Computed values

Within r²SCAN, Co–Si–P metallic glass (62 at.% Co, 14 at.% Si and 24 at.% P) (remark: a learned potential made the glass) is found to have a harmonic heat capacity (500 K) of 0.495 J/(g K) and a harmonic heat capacity (600 K) of 0.503 J/(g K).

Within r2SCAN+rVV10, a-ZrZnHfTaOx (Zr:Zn:Hf:Ta = 46:30:14:10) (remark: a learned potential made the glass) is found to have a harmonic heat capacity (100 K) of 0.168 J/(g K), a harmonic heat capacity (150 K) of 0.252 J/(g K), a harmonic heat capacity (200 K) of 0.316 J/(g K), a harmonic heat capacity (250 K) of 0.363 J/(g K), a harmonic heat capacity (300 K) of 0.398 J/(g K) and a harmonic heat capacity (400 K) of 0.441 J/(g K).

a-HfLaSiOx (Hf:La:Si = 74:17:9) was studied in r2SCAN+rVV10 (remark: a learned potential made the glass), where its harmonic heat capacity (500 K) equals 0.342 J/(g K) and its harmonic heat capacity (600 K) equals 0.353 J/(g K).

a-SiAlOx (Si:Al = 64:36) was studied in r2SCAN+rVV10 (remark: a learned potential made the glass), where its harmonic heat capacity (100 K) equals 0.263 J/(g K), its harmonic heat capacity (150 K) equals 0.420 J/(g K), its harmonic heat capacity (200 K) equals 0.553 J/(g K), its harmonic heat capacity (250 K) equals 0.663 J/(g K), its harmonic heat capacity (300 K) equals 0.755 J/(g K) and its harmonic heat capacity (400 K) equals 0.893 J/(g K).

a-SiBCN (atomic ratio Si:B:C:N = 16:8:46:30, ρ = 2.898 g/cm³) was studied in r2SCAN+rVV10 (remark: a learned potential made the glass; the alloy has partly unmixed), where its harmonic heat capacity (100 K) equals 0.138 J/(g K), its harmonic heat capacity (150 K) equals 0.289 J/(g K), its harmonic heat capacity (200 K) equals 0.445 J/(g K), its harmonic heat capacity (250 K) equals 0.593 J/(g K), its harmonic heat capacity (300 K) equals 0.728 J/(g K) and its harmonic heat capacity (400 K) equals 0.949 J/(g K).

a-AlSiOx (Al:Si = 56:44) was studied in r2SCAN+rVV10 (remark: a learned potential made the glass), where its harmonic heat capacity (500 K) equals 0.994 J/(g K) and its harmonic heat capacity (600 K) equals 1.05 J/(g K).

a-Ge–As–Se (30 at.% Ge, 5 at.% As and 65 at.% Se) was studied in r2SCAN+rVV10 (remark: a learned potential made the glass), where its harmonic heat capacity (500 K) equals 0.317 J/(g K) and its harmonic heat capacity (600 K) equals 0.319 J/(g K).

Within r2SCAN+rVV10, a-Ge–As–Se (16 at.% Ge, 17 at.% As and 67 at.% Se) (remark: a learned potential made the glass) is found to have a harmonic heat capacity (100 K) of 0.220 J/(g K), a harmonic heat capacity (150 K) of 0.264 J/(g K), a harmonic heat capacity (200 K) of 0.286 J/(g K), a harmonic heat capacity (250 K) of 0.298 J/(g K), a harmonic heat capacity (300 K) of 0.305 J/(g K) and a harmonic heat capacity (400 K) of 0.313 J/(g K).

amorphous Si90Al10 oxide was studied in r2SCAN+rVV10 (remark: a learned potential made the glass), where its harmonic heat capacity (100 K) equals 0.258 J/(g K), its harmonic heat capacity (150 K) equals 0.409 J/(g K), its harmonic heat capacity (200 K) equals 0.537 J/(g K), its harmonic heat capacity (250 K) equals 0.646 J/(g K), its harmonic heat capacity (300 K) equals 0.737 J/(g K) and its harmonic heat capacity (400 K) equals 0.877 J/(g K).

a-Ge–Sb–Se (31 at.% Ge, 22 at.% Sb and 47 at.% Se) was studied in r2SCAN+rVV10 (remark: a learned potential made the glass), where its harmonic heat capacity (500 K) equals 0.284 J/(g K) and its harmonic heat capacity (600 K) equals 0.285 J/(g K).

Within r2SCAN+rVV10, amorphous indium hafnium oxide (Hf/(In+Hf) = 0.2) (remark: a learned potential made the glass) is found to have a harmonic heat capacity (100 K) of 0.153 J/(g K), a harmonic heat capacity (150 K) of 0.220 J/(g K), a harmonic heat capacity (200 K) of 0.271 J/(g K), a harmonic heat capacity (250 K) of 0.309 J/(g K), a harmonic heat capacity (300 K) of 0.335 J/(g K) and a harmonic heat capacity (400 K) of 0.367 J/(g K).

a-InGaAlZnOx (In:Ga:Al:Zn = 43:37:13:7) was studied in r2SCAN+rVV10 (remark: a learned potential made the glass), where its harmonic heat capacity (100 K) equals 0.186 J/(g K), its harmonic heat capacity (150 K) equals 0.275 J/(g K), its harmonic heat capacity (200 K) equals 0.344 J/(g K), its harmonic heat capacity (250 K) equals 0.397 J/(g K), its harmonic heat capacity (300 K) equals 0.436 J/(g K) and its harmonic heat capacity (400 K) equals 0.486 J/(g K).

Within r2SCAN+rVV10, a-TiLaAlNbOx (Ti:La:Al:Nb = 47:20:18:15) (remark: a learned potential made the glass) is found to have a harmonic heat capacity (500 K) of 0.637 J/(g K) and a harmonic heat capacity (600 K) of 0.661 J/(g K).

amorphous selenium was studied in r2SCAN+rVV10 (remark: a learned potential made the glass), where its harmonic heat capacity (500 K) equals 0.311 J/(g K) and its harmonic heat capacity (600 K) equals 0.312 J/(g K).

Within r2SCAN+rVV10, a-In-Ga-Sn-O (cation ratio In:Ga:Sn = 58:30:12) (remark: a learned potential made the glass) is found to have a harmonic heat capacity (100 K) of 0.173 J/(g K), a harmonic heat capacity (150 K) of 0.252 J/(g K), a harmonic heat capacity (200 K) of 0.313 J/(g K), a harmonic heat capacity (250 K) of 0.358 J/(g K), a harmonic heat capacity (300 K) of 0.390 J/(g K) and a harmonic heat capacity (400 K) of 0.431 J/(g K).

Within r²SCAN, amorphous Mo44B40N10W6 (remark: a learned potential made the glass) is found to have a harmonic heat capacity (500 K) of 0.377 J/(g K) and a harmonic heat capacity (600 K) of 0.390 J/(g K).

Within r2SCAN+rVV10, a-TiPbNbOx (Ti:Pb:Nb = 51:40:9) (remark: a learned potential made the glass) is found to have a harmonic heat capacity (500 K) of 0.419 J/(g K) and a harmonic heat capacity (600 K) of 0.431 J/(g K).

a-Ga–Ge–Se (15 at.% Ga, 30 at.% Ge and 55 at.% Se) was studied in r2SCAN+rVV10 (remark: a learned potential made the glass), where its harmonic heat capacity (500 K) equals 0.323 J/(g K) and its harmonic heat capacity (600 K) equals 0.325 J/(g K).

Within r2SCAN+rVV10, a-Ag–Ge–Sb–Se (7 at.% Ag, 7 at.% Ge, 25 at.% Sb and 61 at.% Se) (remark: a learned potential made the glass) is found to have a harmonic heat capacity (500 K) of 0.270 J/(g K) and a harmonic heat capacity (600 K) of 0.271 J/(g K).

Within r2SCAN+rVV10, a-Zr-Al-Hf-O-N (cation ratio Zr:Al:Hf = 42:30:28, N/(N+O) = 0.1) (remark: a learned potential made the glass) is found to have a harmonic heat capacity (100 K) of 0.149 J/(g K), a harmonic heat capacity (150 K) of 0.236 J/(g K), a harmonic heat capacity (200 K) of 0.307 J/(g K), a harmonic heat capacity (250 K) of 0.362 J/(g K), a harmonic heat capacity (300 K) of 0.402 J/(g K) and a harmonic heat capacity (400 K) of 0.455 J/(g K).

amorphous C77Si17N6 at 2.705 g/cm³ was studied in r2SCAN+rVV10 (remark: a learned potential made the glass; the alloy has partly unmixed), where its harmonic heat capacity (500 K) equals 1.13 J/(g K) and its harmonic heat capacity (600 K) equals 1.25 J/(g K).

a-ZrTaOx (Zr:Ta = 71:29) was studied in r2SCAN+rVV10 (remark: a learned potential made the glass), where its harmonic heat capacity (100 K) equals 0.155 J/(g K), its harmonic heat capacity (150 K) equals 0.239 J/(g K), its harmonic heat capacity (200 K) equals 0.304 J/(g K), its harmonic heat capacity (250 K) equals 0.353 J/(g K), its harmonic heat capacity (300 K) equals 0.388 J/(g K) and its harmonic heat capacity (400 K) equals 0.434 J/(g K).

amorphous Si86N14 at 2.344 g/cm³ was studied in r2SCAN+rVV10 (remark: a learned potential made the glass), where its harmonic heat capacity (100 K) equals 0.274 J/(g K), its harmonic heat capacity (150 K) equals 0.443 J/(g K), its harmonic heat capacity (200 K) equals 0.570 J/(g K), its harmonic heat capacity (250 K) equals 0.662 J/(g K), its harmonic heat capacity (300 K) equals 0.727 J/(g K) and its harmonic heat capacity (400 K) equals 0.808 J/(g K).

Within r2SCAN+rVV10, a-ZrTiHfMgOx (Zr:Ti:Hf:Mg = 47:31:11:11) (remark: a learned potential made the glass) is found to have a harmonic heat capacity (100 K) of 0.180 J/(g K), a harmonic heat capacity (150 K) of 0.290 J/(g K), a harmonic heat capacity (200 K) of 0.377 J/(g K), a harmonic heat capacity (250 K) of 0.441 J/(g K), a harmonic heat capacity (300 K) of 0.488 J/(g K) and a harmonic heat capacity (400 K) of 0.548 J/(g K).

Within r2SCAN+rVV10, a-HfTaBaOx (Hf:Ta:Ba = 61:31:8) (remark: a learned potential made the glass) is found to have a harmonic heat capacity (500 K) of 0.326 J/(g K) and a harmonic heat capacity (600 K) of 0.337 J/(g K).

a-InSnSiOx (In:Sn:Si = 49:39:12) was studied in r2SCAN+rVV10 (remark: a learned potential made the glass), where its harmonic heat capacity (100 K) equals 0.166 J/(g K), its harmonic heat capacity (150 K) equals 0.244 J/(g K), its harmonic heat capacity (200 K) equals 0.304 J/(g K), its harmonic heat capacity (250 K) equals 0.350 J/(g K), its harmonic heat capacity (300 K) equals 0.384 J/(g K) and its harmonic heat capacity (400 K) equals 0.428 J/(g K).

Within r2SCAN+rVV10, a-Si-Ca-O-N (cation ratio Si:Ca = 95:5, N/(N+O) = 0.52) (remark: a learned potential made the glass) is found to have a harmonic heat capacity (500 K) of 0.953 J/(g K) and a harmonic heat capacity (600 K) of 1.02 J/(g K).

Within r2SCAN+rVV10, amorphous Si58N30H12 at 2.165 g/cm³ (remark: a learned potential made the glass) is found to have a harmonic heat capacity (100 K) of 0.252 J/(g K), a harmonic heat capacity (150 K) of 0.421 J/(g K), a harmonic heat capacity (200 K) of 0.562 J/(g K), a harmonic heat capacity (250 K) of 0.675 J/(g K), a harmonic heat capacity (300 K) of 0.765 J/(g K) and a harmonic heat capacity (400 K) of 0.891 J/(g K).

a-Si-La-Al-O-N (cation ratio Si:La:Al = 52:35:13, N/(N+O) = 0.37) was studied in r2SCAN+rVV10 (remark: a learned potential made the glass), where its harmonic heat capacity (100 K) equals 0.184 J/(g K), its harmonic heat capacity (150 K) equals 0.275 J/(g K), its harmonic heat capacity (200 K) equals 0.350 J/(g K), its harmonic heat capacity (250 K) equals 0.412 J/(g K), its harmonic heat capacity (300 K) equals 0.461 J/(g K) and its harmonic heat capacity (400 K) equals 0.532 J/(g K).

Within r2SCAN+rVV10, a-ZrTiHfYOx (Zr:Ti:Hf:Y = 36:27:22:15) (remark: a learned potential made the glass) is found to have a harmonic heat capacity (100 K) of 0.166 J/(g K), a harmonic heat capacity (150 K) of 0.259 J/(g K), a harmonic heat capacity (200 K) of 0.333 J/(g K), a harmonic heat capacity (250 K) of 0.386 J/(g K), a harmonic heat capacity (300 K) of 0.426 J/(g K) and a harmonic heat capacity (400 K) of 0.475 J/(g K).

Within r2SCAN+rVV10, a-SiLiBLaOx (Si:Li:B:La = 52:23:16:9) (remark: a learned potential made the glass) is found to have a harmonic heat capacity (100 K) of 0.270 J/(g K), a harmonic heat capacity (150 K) of 0.415 J/(g K), a harmonic heat capacity (200 K) of 0.534 J/(g K), a harmonic heat capacity (250 K) of 0.632 J/(g K), a harmonic heat capacity (300 K) of 0.713 J/(g K) and a harmonic heat capacity (400 K) of 0.834 J/(g K).

Within r2SCAN+rVV10, a-Ge–Te–Se (31 at.% Ge, 48 at.% Te and 21 at.% Se) (remark: a learned potential made the glass) is found to have a harmonic heat capacity (100 K) of 0.187 J/(g K), a harmonic heat capacity (150 K) of 0.215 J/(g K), a harmonic heat capacity (200 K) of 0.228 J/(g K), a harmonic heat capacity (250 K) of 0.235 J/(g K), a harmonic heat capacity (300 K) of 0.239 J/(g K) and a harmonic heat capacity (400 K) of 0.243 J/(g K).